Calculated properties

ZrNiCuSi2 in I-4m2 / SOGGA / bulk modulus B0: 178 GPa
Co7Ag in Fm-3m, cubic / PBEsol / bulk modulus B0: 219 GPa